{"compound": "two-atom system of uncharged Co and Hf in free space", "system": "lowest electronic state found, head-on collision, by centre-of-mass energy", "method": "scalar-relativistic MP2", "remark": "not checked against measurements", "classical turning point at 300 eV [Å]": 0.837}